Simulation summary

At the DD-PBE0 level, interstitial F in amorphous InGaZnO4 (cooled at 3 K/ps) (at a site where it rests at charge -1 as a fluoride ion, with F bonded to Ga at 2.07 Å, In at 2.12 Å, Fermi level at the conduction band minimum, against ½F2) (remark: a learned potential made the glass; not checked against measurements; one site in one model) shows an E_f (q = -1) of -3.52 eV.
At the PBEsol (partly with r²SCAN force constants) + T-matrix and Boltzmann transport level, a Sn-on-Si substitution in beta-N4Si3 (orientationally averaged, 1×10²⁰ cm⁻³ defects in the -2 charge state, Sn displaced on relaxation into an interstitial–vacancy-like pair, without phonon–carrier scattering) (remark: the same calculation in r2SCAN missed its lab check on dopants that give free carriers; the defect's scattering is probably a little low; this method makes the pure crystal's conductivity far too high) shows a κL (300 K, defect IFC perturbation only) of 74.7 W/m·K.
At the B2GP-PLYP-D3(BJ)//ωB97X-D3(BJ) level, the gas-phase dissociative ionization e⁻ + SiMe3(NHMe) → SiMe2(NHMe)⁺ + CH3 + 2 e⁻ (remark: not checked against measurements) shows a thermochemical threshold at 0 K of 9.25 eV.
At the ωB97X-D3(BJ) level, the gas-phase reaction CH3CH2OH + Si(O)(OSiH3)3 → CH2CH2OH + Si(OH)(OSiH3)3 (second reactant: a molecular model of a non-bridging oxygen, which is an Si-O radical; surface modeled: silica) shows a ΔS‡(298 K, 1 bar) relative to separated reactants on the doublet surface of -217.2 J/(mol K) and a ZPVE term in the enthalpy barrier for the doublet channel with respect to infinitely separated reactants of -2.8 kJ/mol.